With DFT-r2SCAN, we obtain for tetragonal MgTe2O5 (space group P42/nbc) a ρ of 5.02 g/cm3, an E_hull (compound itself excluded from the hull) of 14 meV atom⁻¹ and an E_coh of 4.16 eV per atom.
With DFT-r2SCAN, we obtain for rhombohedral Ta2Mo2O11 (space group R-3m) a ρ of 5.13 g/cm3, an E_hull (compound itself excluded from the hull) of -4 meV atom⁻¹ and an E_coh of 6.45 eV per atom.
With r2SCAN+rVV10, we obtain for tetragonal CsGaSb4Si2Se12 (space group P-42c) a ρ of 4.79 g/cm3, an E_hull (compound itself excluded from the hull) of 14 meV atom⁻¹ and an E_coh of 3.36 eV per atom.
Calculations on Na2PtSe2 (space group Cmc21) with r2SCAN+rVV10 yield a ρ of 6.04 g/cm3, an E_hull (compound itself excluded from the hull) of -30 meV atom⁻¹ and an E_coh of 3.69 eV per atom.
Calculations on orthorhombic ordered CaGe0.25Si0.75 (space group Pmm2) with DFT-r2SCAN yield a ρ of 2.75 g/cm3, an E_hull (compound itself excluded from the hull) of 3 meV atom⁻¹, an E_coh of 3.92 eV per atom and a density of states at the Fermi level of 0.36 per eV per atom.
With DFT-r2SCAN, we obtain for orthorhombic BeAlGeN3 (space group Cmc21) a ρ of 4.32 g/cm3, an E_hull (compound itself excluded from the hull) of 41 meV atom⁻¹ and an E_coh of 5.29 eV per atom.
Calculations on cubic Y4CoAu3Pb4 (space group P-43m) with DFT-r2SCAN yield a ρ of 9.94 g/cm3, an E_hull (compound itself excluded from the hull) of 44 meV atom⁻¹, an E_coh of 4.25 eV per atom and a density of states at the Fermi level of 0.17 per eV per atom.
Calculations on tetragonal PrNiAs2 (space group P4/nmm) with DFT-PBEsol yield a ρ of 7.55 g/cm3 and a density of states at the Fermi level of 0.88 per eV per atom.
With r2SCANh, we obtain for OsW23N48 (space group C222) a ρ of 5.72 g/cm3 and an E_hull (compound itself excluded from the hull) of 233 meV atom⁻¹.
With DFT-r2SCAN, we obtain for orthorhombic Mg2Sc2O5 (space group Cmcm) a ρ of 3.89 g/cm3 and an E_coh of 6.24 eV per atom.
Calculations on cubic Mg3VO4 (space group Pm-3m) with r2SCAN+U yield a ρ of 4.08 g/cm3 and an E_hull (compound itself excluded from the hull) of 18 meV atom⁻¹.
Calculations on rhombohedral BaThAs2 (space group R-3m) with DFT-r2SCAN yield a ρ of 6.73 g/cm3, an E_hull (compound itself excluded from the hull) of -101 meV atom⁻¹ and an E_coh of 5.02 eV per atom.